Computed values

Calculations on a neutral boron interstitial in Ga₅RhLa in P4/mmm (28-atom cell) with HSE06 yield a DOS near E_F (about ±0.4 eV) of 0.277 states/eV per atom.
With PBEsol, we obtain for cadmium substituting for silver in Ag₂Pd₉Sc in P4/mmm (1 in 8) a DOS near E_F (about ±0.4 eV) of 0.843 states/eV per atom.
Calculations on a neutral carbon interstitial in BiSn₃Cu₂Au₂ in P3m1 (32-atom cell) with SOGGA yield a DOS near E_F (about ±0.4 eV) of 0.397 states/eV per atom.
With PBEsol, we obtain for WMoC in P-3m1 a DOS near E_F (about ±0.4 eV) of 0.487 states/eV per atom.
Calculations on W3Ni2N in P4132 with r2SCAN+rVV10 yield a DOS near E_F (about ±0.4 eV) of 0.543 states/eV per atom.
With HISS, we obtain for copper substituting for palladium (11-fold site) in AlPd₅Nb in P4/mmm (1 in 20) a DOS near E_F (about ±0.4 eV) of 0.293 states/eV per atom.
With PBEsol, we obtain for a neutral Ba vacancy in Ba2As in Fm-3m (24-atom cell) a DOS near E_F (about ±0.4 eV) of 0.713 states/eV per atom.
Calculations on La₅SiTe₄ in I4/m with PBEsol yield a DOS near E_F (about ±0.4 eV) of 0.555 states/eV per atom.
With HSE06, we obtain for Se substituting for As in La2PdZnAs2O2 in P-4m2 (1 in 8) a DOS near E_F (about ±0.4 eV) of 0.224 states/eV per atom.
Calculations on Ru substituting for Al in PdAl2 in Fm-3m (1 in 32) with PBEsol (remark: doubtful) yield a DOS near E_F (about ±0.4 eV) of 0.403 states/eV per atom.
Calculations on a neutral Ti-on-Ir antisite in TiIrO4 in Pmn21 (48-atom cell) with PBEsol yield a DOS near E_F (about ±0.4 eV) of 0.276 states/eV per atom.
With PBEsol, we obtain for Ca substituting for Pt in WPt2 in Immm (25% Ca) a DOS near E_F (about ±0.4 eV) of 0.734 states/eV per atom.